RPBE//rev-vdW-DF2 predicts that the reaction CH3OH* → CH3O* + H* on Ru(10-15) precovered with 5.9 C2H5 per nm² (1.35 nm² cell) (remark: the layer has a lower arrangement that the search missed; the search may have missed a lower arrangement of the layer) has an energy of the transition state less that on the clean surface, both relative to the gas of 1.35 eV.
rev-vdW-DF2 gives the reaction TaCl* → Ta* + Cl* on Al-terminated Al3Ta(110) precovered with 17.2 Al per nm² (cell cross-section 1.4 nm^2) (remark: this method missed its lab check on clean surfaces' barriers; a lower path, on which other bonds change too, may exist) an energy of the transition state less that on the clean surface, both relative to the gas of 0.12 eV.
RPBE//rev-vdW-DF2 gives the reaction Al(CH3)2Cl* → Al(CH3)Cl* + CH3* on Al-terminated RuAl(100) precovered with 1.9 chd per nm² (1.61 nm² cell, chd: 1,3-cyclohexadiene) (remark: the clean surface's cell may differ in width) an energy of the transition state less that on the clean surface, both relative to the gas of 0.53 eV.
rev-vdW-DF2 gives CH3CH2OH* dissociation to CH3CH2O* + H* on Cl/Mo(110) with 8.9 Cl atoms/nm² (cell cross-section 1.12 nm^2) (remark: this method missed its lab check on clean surfaces' barriers; it binds differently on the clean surface) an energy of the transition state less that on the clean surface, both relative to the gas of 1.19 eV.
optB88-vdW//rev-vdW-DF2 gives the splitting of surface-bound CH3CH(CH3)OH into surface-bound CH3C(CH3)OH and H on the rhodium (111) surface already carrying 1.9 cyclopentadienyl ligands per square nanometer (cell cross-section 1.57 nm^2) (remark: the same calculation in rev-vdW-DF2 missed its lab check on clean surfaces' barriers; the clean surface's cell may differ in width) an energy of the transition state less that on the clean surface, both relative to the gas of 0.08 eV.
optB88-vdW//rev-vdW-DF2 gives the formation of Ni(CH2CHCH2)(CH2CHCH)* and H* from Ni(CH2CHCH2)2* on the Ni/Si-terminated NiSi(111) slab at an initial coverage of 2.6 Si* per nm² (cell cross-section 1.16 nm^2) (remark: the same calculation in rev-vdW-DF2 missed its lab check on clean surfaces' barriers; the barrier may be too low, as DFT didn't follow the whole path; it binds differently on the clean surface) an energy of the transition state less that on the clean surface, both relative to the gas of 1.58 eV.
r2SCAN+rVV10//rev-vdW-DF2 predicts that the reaction Ti(N(CH3)2)2Cl2* → Ti(N(CH3)2)Cl2* + N(CH3)2* on Si-terminated C54-TiSi2(111) precovered with 3.7 N(CH3)2 per nm² (cell cross-section 1.36 nm^2) (remark: the same calculation in rev-vdW-DF2 missed its lab check on clean surfaces' barriers; the barrier may be too high, as the path starts above the reactants' lowest state; the layer rearranges into a higher form than its reference, and a lower one may exist; it binds differently on the clean surface) has an energy of the transition state less that on the clean surface, both relative to the gas of 3.38 eV.
RPBE//rev-vdW-DF2 predicts that the reaction Si2H6* + Cl* → SiH3SiH2* + HCl* on Si-terminated MnP-type RhSi(011) (axes b < a < c) precovered with 8.8 Cl per nm² (cell cross-section 1.58 nm^2) (remark: the clean surface was searched harder than the layer; DFT didn't follow the whole path; it binds differently on the clean surface) has an energy of the transition state less that on the clean surface, both relative to the gas of 1.98 eV.
r2SCAN+rVV10//rev-vdW-DF2 gives the reaction HN(CH3)2* → N(CH3)2* + H* on Al-terminated γ-TiAl(110) precovered with 8.8 C per nm² (cell cross-section 1.37 nm^2) (remark: the same calculation in rev-vdW-DF2 missed its lab check on clean surfaces' barriers; the layer has a lower arrangement that the search missed; the surface itself rearranges; counts from the reactant's rearranged layer; may include a further rebuilding of the surface; the layer is metastable; the slab's lower magnetic state isn't used) an energy of the transition state less that on the clean surface, both relative to the gas of -1.36 eV.
optB88-vdW//rev-vdW-DF2 gives the reaction MoBr4* + Si* → MoBr3* + SiBr* on Si-terminated tetragonal MoSi2(112) precovered with 16.9 Si per nm² (cell cross-section 1.24 nm^2) (remark: the same calculation in rev-vdW-DF2 missed its lab check on clean surfaces' barriers; the layer has a lower arrangement that the search missed; the surface itself rearranges; the layer rearranges into a lower form than its reference; the clean surface's value is doubtful) an energy of the transition state less that on the clean surface, both relative to the gas of -0.70 eV.
RPBE//rev-vdW-DF2 gives the dissociation of adsorbed SiH2Cl2 into adsorbed SiHCl2 and H on the Cl-covered, Si-terminated TaSi2(10-12) surface (9.2 Cl nm⁻²) (cell cross-section 1.53 nm^2) (remark: the layer has a lower arrangement that the search missed; the barrier may be too high, as the path starts above the reactants' lowest state; the surface itself rearranges; counts from the reactant's rearranged layer; the top may be too high, as its layer is in a higher form than the reactant's; may include a further rebuilding of the surface; the layer is metastable; it binds differently on the clean surface) an energy of the transition state less that on the clean surface, both relative to the gas of 3.40 eV.
optB88-vdW//rev-vdW-DF2 gives adsorbed CoH(PF3)4 reacting with adsorbed H to give adsorbed Co(PF3)4 plus adsorbed H2 on the Si-terminated (111) surface of CoSi2 precovered with 8.1 H per nm² (cell cross-section 1.49 nm^2) (remark: the same calculation in rev-vdW-DF2 missed its lab check on clean surfaces' barriers; the layer has a lower arrangement that the search missed; the clean surface's cell may differ in width; the clean surface's value is doubtful; further bonds break past the saddle) an energy of the transition state less that on the clean surface, both relative to the gas of -0.76 eV.
r2SCAN+rVV10//rev-vdW-DF2 gives the reaction Al(C2H5)3* → Al(C2H5)2* + C2H5* on Al/Sc-terminated Al3Sc(111) precovered with 5.2 I per nm² (cell cross-section 1.16 nm^2) (remark: the same calculation in rev-vdW-DF2 missed its lab check on clean surfaces' barriers; the saddle has no imaginary mode on a rigid slab; it binds differently on the clean surface) an energy of the transition state less that on the clean surface, both relative to the gas of 1.03 eV.
optB88-vdW//rev-vdW-DF2 gives SiHCl3* → SiCl3* + H* over Ni-terminated δ-Ni2Si(100) (axes b < a < c) in the presence of 13.4 Si per nm² (cell cross-section 1.05 nm^2) (remark: the same calculation in rev-vdW-DF2 missed its lab check on clean surfaces' barriers; the surface itself rearranges; it binds differently on the clean surface) an energy of the transition state less that on the clean surface, both relative to the gas of 1.53 eV.
RPBE//rev-vdW-DF2 gives the dissociation of adsorbed SiH3Cl into adsorbed SiH2Cl and H on the I-covered, Si-terminated Mo3Si(110) surface (5.9 I nm⁻²) (cell cross-section 1.35 nm^2) (remark: the layer rearranges into a higher form than its reference, and a lower one may exist; getting through the layer probably has a higher barrier; it binds differently on the clean surface) an energy of the transition state less that on the clean surface, both relative to the gas of 2.25 eV.
optB88-vdW//rev-vdW-DF2 gives the surface reaction HCOOH_ads → COOH_ads + H_ads on Ir(211) with 1.8 × 10¹⁴ cm⁻² of preadsorbed CH2CHCH2 (cell cross-section 1.09 nm^2) (remark: the same calculation in rev-vdW-DF2 missed its lab check on clean surfaces' barriers; the clean surface's value is doubtful) an energy of the transition state less that on the clean surface, both relative to the gas of 0.07 eV.
rev-vdW-DF2 gives the dissociation of adsorbed Al(CH3)2Cl into adsorbed Al(CH3)Cl and CH3 on the Al/Ir-terminated IrAl(110) surface bearing 2.9 PF3 per nm² (cell cross-section 1.02 nm^2) (remark: this method missed its lab check on clean surfaces' barriers; the saddle has no imaginary mode on a rigid slab; the clean surface's value is doubtful) an energy of the transition state less that on the clean surface, both relative to the gas of 0.32 eV.
optB88-vdW//rev-vdW-DF2 gives H loss from SiH3CH3* to give SiH2CH3* and H* on the Si-terminated (112) facet of tetragonal-phase WSi2 already carrying 6.4 Br adatoms per nm² (cell cross-section 1.24 nm^2) (remark: the same calculation in rev-vdW-DF2 missed its lab check on clean surfaces' barriers; the layer has a lower arrangement that the search missed; the surface itself rearranges; it binds differently on the clean surface) an energy of the transition state less that on the clean surface, both relative to the gas of 0.63 eV.
RPBE//rev-vdW-DF2 gives the reaction IrF6* → IrF5* + F* on Si-terminated IrSi(011) (axes b < a < c) precovered with 7.6 Si per nm² (1.57 nm² cell) (remark: the surface itself rearranges; the clean surface's value is doubtful; further bonds break past the saddle; it binds differently on the clean surface) an energy of the transition state less that on the clean surface, both relative to the gas of -1.44 eV.
rev-vdW-DF2 predicts that the reaction Co(tmeda)Cl2* → Co(CH3N(CH2)CH2CH2N(CH3)CH3)Cl2* + H* on Co/Si-terminated CoSi(100) precovered with 6.4 Cl per nm² (1.56 nm² cell, tmeda: tetramethylethylenediamine) (remark: this method missed its lab check on clean surfaces' barriers; the barrier may be too low, as DFT didn't follow the whole path; the clean surface was searched harder than the layer; it binds differently on the clean surface) has an energy of the transition state less that on the clean surface, both relative to the gas of 2.54 eV.
rev-vdW-DF2 gives the reaction N(CH3)2* → CH3NCH2* + H* on Al-terminated θ-CuAl2(001) precovered with 13.7 O per nm² (1.46 nm² cell) (remark: this method missed its lab check on clean surfaces' barriers; the layer has a lower arrangement that the search missed; the barrier may be too high, as the path starts above the reactants' lowest state; the surface itself rearranges; counts from the reactant's rearranged layer; the top may be too high, as its layer is in a higher form than the reactant's; may include a further rebuilding of the surface) an energy of the transition state less that on the clean surface, both relative to the gas of 0.06 eV.
RPBE//rev-vdW-DF2 predicts that the reaction Ti(N(CH3)2)2Cl2* → Ti(N(CH3)2)Cl2* + N(CH3)2* on Al-terminated Al3Ti(110) precovered with 5.0 C2H5 per nm² (cell cross-section 1.4 nm^2) (remark: the barrier may be too high, as the path starts above the reactants' lowest state; the saddle has no imaginary mode on a rigid slab; the program warned about an electronic state; the layer rearranges into a higher form than its reference, and a lower one may exist; it binds differently on the clean surface) has an energy of the transition state less that on the clean surface, both relative to the gas of 3.92 eV.
optB88-vdW//rev-vdW-DF2 gives the reaction SiCl* → Cl* + Si* on Ru/Si-terminated CsCl-type RuSi(110) precovered with 14.4 Si per nm² (cell cross-section 0.97 nm^2) (remark: the same calculation in rev-vdW-DF2 missed its lab check on clean surfaces' barriers; the barrier may be too high, as the path starts above the reactants' lowest state; the saddle has no imaginary mode on a rigid slab; the surface itself rearranges) an energy of the transition state less that on the clean surface, both relative to the gas of 0.58 eV.
optB88-vdW//rev-vdW-DF2 gives the reaction SiH2I2* → SiH2I* + I* on Si-terminated NbSi2(10-12) precovered with 13.7 Si per nm² (1.53 nm² cell) (remark: the same calculation in rev-vdW-DF2 missed its lab check on clean surfaces' barriers; the layer has a lower arrangement that the search missed; it binds differently on the clean surface) an energy of the transition state less that on the clean surface, both relative to the gas of 0.96 eV.